First-principles data

[HSE06-D3(BJ)//r²SCAN+rVV10] amorphous Si3N4 with 4.3 NH2 and 4.3 NH per nm², reaction N-H* + MoCl5 → N-MoCl4* + HCl at a full inhibitor layer of acetylacetone (enol) (bound by Hacac + NH2* → C5H7O2* + NH3; 3.4 per nm²), less one molecule per cell,, 1.16 nm² cell (remark: not checked against measurements; from a constrained structure, not a true saddle; its edge-sharing tetrahedra may be unusually reactive; one patch of a glass that a learned potential made; the slab has a lower form; the true top may be higher): apparent activation energy relative to the separated reactants = 0.12 eV, barrier height measured from the adsorbed state = 1.53 eV, ETS(inhibited) − ETS(uninhibited), each at its best site = 1.39 eV
[rev-vdW-DF2] SiI3N(CH3)2 adsorbed on the silicon-terminated (021) face of the C49 polymorph of TiSi2 (a axis shortest, b axis longest) (remark: some starts fell apart, so it may be short-lived): ZPE change on adsorption = 0.01 eV, net adsorbate charge (Bader partitioning of the electron density) = -0.22 e, adsorbate-induced work function change, one adsorbate per 1.36 nm² = -0.31 eV, upper end of the adsorbate's harmonic vibrational spectrum = 3033 cm-1
[transition-state theory on r²SCAN+rVV10 (no better than guessing on published processes)] bare Ru(0001) versus amorphous HfO2 with 6.7 OH per nm², initial uptake of tetrakis(tert-butoxo)hafnium after the inhibitor (dimethylamino)trimethylsilane (100 Pa; a layer with a one-molecule gap in each cell wherever it stays), precursor at 10 Pa (remark: this method missed its lab check on sticking probabilities; first steps on ideal surfaces, not a film's selectivity; one patch of a glass that a learned potential made; this approach missed its lab check on selectivity; uptake on HfO2 is rough; uptake on Ru(0001) may be too high): log10(R_Ru(0001)/R_HfO2) for uptake at 150 °C = 13.9, log10(R_Ru(0001)/R_HfO2) for uptake at 250 °C = 11.7
[r²SCAN on r²SCAN+rVV10 geometries] Si2N2O (amorphous), one Kr atom, most stable site in a single supercell, center 3.21 Å from the nearest unperturbed host atom, shortest guest–host distance d(Kr–O) = 3.26 Å (remark: not checked against measurements; a learned potential made the glass): gas insertion energy E_ins (w.r.t. the free gas, negative for binding) = 0.02 eV
[r²SCAN ΔSCF] ZrHfO4 (Pc, #7), F_{O}–Al_{Hf} pair, polar orthorhombic phase, Hf and Zr in alternate (001) planes, charge 0, on the O site with 2 Hf at 2.04 to 2.13 Å and 1 Zr at 2.17 Å, atom: Al with 5 O at 1.89 to 1.98 Å and 1 F at 1.99 Å, part of the defect (remark: such values missed their lab check, which had only other elements): Al 2p BE shift referenced to the aluminum-on-hafnium defect with charge -1 = 0.32 eV, initial-state contribution to the Al 2p core-level shift relative to substitutional Al on the Hf site in charge state -1 = 0.24 eV, core-hole screening contribution to the Al 2p binding-energy shift with respect to substitutional Al_Hf with charge -1 = 0.08 eV
[r²SCAN] interstitial C at the Σ75 (3 -4 0)/(2 -11 10) 52.2° asymmetric grain boundary in CsCl-type RuAl, ML-potential energy ranking 113 of 125 (1 = lowest energy), solute loading 0.75 atoms per nm²: smallest distance between an carbon atom and any ruthenium atom = 1.80 Å, Voronoi volume of the carbon solute atom = 9.2 Å3
[rev-vdW-DF2 on r²SCAN+rVV10 geometries] one Ti atom on free-standing pristine graphene, at 6% biaxial tension (remark: not checked against measurements): through-sheet diffusion barrier from where the atom lands = 4.32 eV
[r²SCAN + Boltzmann transport with a constant mean free path] NaCl-type BiLa, structure optimized with r2SCAN (remark: this method missed its lab check; without dispersion, so weakly bound layers or chains may lie too far apart; its Fermi surface is small, so slight doping could change this greatly; the mean Hall coefficient's sign depends on the scattering that is assumed; the bands' parts of the mean Hall coefficient nearly cancel, so unequal scattering could change even its sign): ordinary Hall coefficient R0 in the weak-field limit at 295 K (negative for electron-like carriers) = -81.2 ×10⁻¹⁰ m³/C
[r²SCAN] amorphous multicomponent oxide with In, Ga and Zn cations in a mole ratio of 4:2:3, O atom (bonded to 2 In and 2 Ga; to 1 In and 2 Ga without the defect; 2.36 Å from the defect) at an O vacancy holding two H (charge +2; as one H on metal and a hydroxyl; the missing O was bonded to 3 In; nearest metals In at 2.0 Å, In at 2.2 Å, In at 2.2 Å, Ga at 3.0 Å and Zn at 3.1 Å) (remark: not checked against measurements; a learned potential made the glass; without the cell's charged background, about 0.2 eV higher per unit of positive charge; with the core hole its sign may differ): initial-state O 1s binding energy relative to the average for oxygen in the defect-free film = 0.67 eV, change in the atom's initial-state O 1s binding energy on introducing the defect = 0.77 eV
[transition-state theory on r²SCAN+rVV10] borophosphosilicate glass with three B and two P to 14 Si (modelled as Si28B6P4O75), one HF molecule, at one cell's bottleneck, in a ring of 5 Si, 1 B, 1 P and 7 O atoms, centred 2.23 Å from the nearest atom of the undisturbed glass, closest contact H to O 1.66 Å (remark: not checked against measurements; the glass is a bond-switching model; may hold only below about 10^1 Pa; for the intact gas, which may also react with the glass; uncertain by an order of magnitude or more; a real film may be far more permeable): log10 of that cell's dilute-gas permeability in mol/(m s Pa) at 25 °C = -13.3
[r²SCAN-D4//ωB97X-D3(BJ)] dissociative ionization of gaseous HfCl4(NH3) to HfCl4⁺ + NH3 + 2e⁻ by electron impact (remark: not checked against measurements): Eth (thermochemical, 0 K) = 12.14 eV
[optB88-vdW//rev-vdW-DF2] loss of one Cl atom from adsorbed AlCl2I to the Al/Ni-terminated NiAl(110) surface, leaving AlClI* and Cl* (remark: this method puts whole depositions too far uphill; a pose with a barely broken bond is lower): reaction energy with each species adsorbed separately = 0.31 eV
[rev-vdW-DF2] ScCp2Cl adsorbed on Sc/Si-terminated ScSi(010) (axes c < a < b) (remark: this method missed its lab check): chemisorption or physisorption energy (negative if bound) = -2.46 eV, E_form using solid Sc and CH4, HCl and H2 gases as references = 5.19 eV
[PBE0-D3(BJ)/SMD//B3LYP-D4 with 12 explicit outer waters] aqueous speciation reaction [TiF(OH)3(H2O)2] + HF = [TiF2(OH)2(H2O)2] + H2O (remark: not checked against measurements, and ωB97M-V/SMD's mean absolute error on binding constants is 1.8 log units): log K value for the reaction at 25 °C = 7.0
[scalar-relativistic Hartree-Fock] neutral In atom interacting with a neutral Lu atom in vacuum, classical trajectories on the repulsive branch of the lowest potential curve found, at the stated c.m. energy (remark: not checked against measurements): σm at 100 eV = 5.50 Å², σm at 300 eV = 3.46 Å², σm at 1000 eV = 1.99 Å², σm at 3000 eV = 1.12 Å²
[r²SCAN with a full core hole] amorphous multicomponent oxide with In, Ga and Zn cations in a mole ratio of 10:1:1, O atom (neighbours In at 2.06 Å (which has 5 O), In at 2.09 Å (6 O), In at 2.10 Å (5 O)), pristine, quenched model 1, 1 eV broadening, energies calibrated against the measured ZnO peak (remark: such values missed their lab check; a learned potential made the glass): O K-edge absorption onset at a cross section of 0.25 Mb = 531.33 eV, E_centroid (O K-edge XAS, 528–548 eV) = 538.14 eV, O K-edge XAS peak position (1st of 4 peaks) = 533.0 eV, absorption peak position E_peak at the O K edge (peak 2 of 4) = 535.7 eV, energy of the 3rd of 4 peaks in the O K-edge XAS spectrum = 539.2 eV, position of the 4th of 4 absorption peaks at the O K edge = 543.7 eV
[HSE] Al_Ti substitution in the TiN(111)/amorphous HfO2/TiN(111) sandwich containing 5.2 extra O per nm², in the interfacial atomic layer of the electrode at interface 1, 3 N and 3 O nearest neighbours, areal density 8.6×10¹³ cm⁻² (remark: one site in one model; run without spin; a hybrid's energy for a metal is a doubtful reference; not checked against measurements): formation energy at the Fermi level of the electrode, with fcc Al and hcp Ti as reservoirs = 1.24 eV
[transition-state theory on r²SCAN+rVV10] bare Mo(110), MoOCl4 adsorbed on a full inhibitor layer of 3-hexyne (bound by hexyne → C6H9* + ½ H2; 3.3 per nm²), less one molecule per cell,, 1.54 nm² cell (remark: not checked against measurements; with estimated vibrations): Arrhenius desorption activation energy of the intact molecule at 400 °C = 4.70 eV, log10(ν_des / s⁻¹) for desorption of the intact molecule at 400 °C = 17.6, log10 of the molecular desorption rate constant in s⁻¹ at 250 °C = -27.8, log10 of the molecular desorption rate constant in s⁻¹ at 400 °C = -17.6, log10 of the molecular desorption rate constant in s⁻¹ at 550 °C = -11.2
[DD-PBE0 on r²SCAN geometries] amorphous Y2O3 with one added K atom, q = +1, cell-to-cell mean (remark: not checked against measurements; a learned potential made the glass): diffusion barrier for 10 Å of travel starting at the global-minimum site = 3.29 eV
[G0W0@r²SCAN + r²SCAN relaxation energies] ceria (CeO2), germanium atom occupying a cerium lattice site (remark: r2SCAN misplaces the host's 4f levels; the host's gap may be too narrow; the carriers probably lie mostly on the host's atoms; not converged with the cell's size; not checked against measurements): triple donor level (+3/+2) above Ev = 0.50 eV
[LAK with a full core hole on r²SCAN geometries] low-density amorphous structure of InGaZnO4 at 4.75 grams per cubic centimetre, O atom (neighbours Zn at 1.84 Å (which has 4 O), In at 2.04 Å (5 O), In at 2.05 Å (5 O)), pristine, quenched model 1, 1 eV broadening, energies calibrated against the measured ZnO peak (remark: not checked against measurements; a learned potential made the glass): oxygen K-edge photoabsorption cross section at peak 1 of 4 = 0.82 Mb, O K-edge XAS intensity at the top of peak 2 of 4 (as a cross section) = 0.72 Mb, O K-edge absorption cross section at the 3rd of 4 peaks = 0.57 Mb, O K-edge absorption cross section at the 4th of 4 peaks = 0.46 Mb
[optB88-vdW on rev-vdW-DF2 geometries] Rh(111) (clean surface), ordered monolayer of the thiol C8H18S (R-SH → RS* + ½ H2, R = octyl), coverage 4.02 molecules nm⁻², 1 per surface cell (remark: this kind of calculation missed its lab check; such changes were mostly too negative; noisy by about 0.05 eV): ΔWF upon coating = -1.57 eV
[harmonic transition-state theory on rev-vdW-DF2] reaction SiF* + H* → HF* + Si* on Ru/Si-terminated CsCl-type RuSi(110) (remark: this method missed its lab check on barriers): log10 of the site-normalized forward rate constant in s⁻¹ at unit coverages, 200 °C = -8.3, log10 of the site-normalized forward rate constant in s⁻¹ at unit coverages, 300 °C = -4.6, log10 of the site-normalized forward rate constant in s⁻¹ at unit coverages, 400 °C = -2.1, common logarithm of the rate constant of the back reaction in s⁻¹ per site, at 300 °C and unit coverages = 9.7
[r²SCAN+rVV10] atomic H adsorbed on α-cristobalite SiO2(101) with 4.9 Si-H per nm², 0.61 adsorbates per nm² (remark: not checked against measurements; at best metastable, as a reacted form is lower in r2SCAN+rVV10): E_slab+ads − E_slab − E_ads,free = -0.08 eV, adsorption energy with respect to 1/2 H2(g) = 2.26 eV